Task: estimate the r²SCAN result for wurtz-stannite AgCd2GaSe4 (remark: signs depend on the cell's orientation).
Answer: second harmonic generation (SHG) coefficient d33 -34.6 pm/V, second harmonic generation (SHG) coefficient d32 15.3 pm/V and second harmonic generation (SHG) coefficient d31 15.2 pm/V

Task: estimate the r²SCAN result for hafnium trisulphide (HfS3) [P21/m].
Answer: average ion-clamped dielectric constant 6.80, average static dielectric constant 9.9, mean polar phonon frequency 34 meV and mean energy of the phonon modes ⟨Eph⟩ 29 meV

Task: estimate the r²SCAN result for YAgMgF6 [P42nm] (remark: has imaginary modes).
Answer: maximum imaginary frequency in the phonon spectrum (given as negative) -11 cm-1, frequency of the highest phonon mode 545 cm-1 and highest LO phonon frequency at Γ 545 cm-1

Task: estimate the r2SCAN+U result for CaVSi2O6 [C2/c].
Answer: frequency of the highest phonon mode 1149 cm-1, highest LO phonon frequency at Γ 1126 cm-1, mean phonon frequency 469 cm-1, Debye temperature from the first moment of the phonon density of states 900 K, largest gap in the phonon spectrum 160 cm-1 and E_ZPE 87.3 meV per atom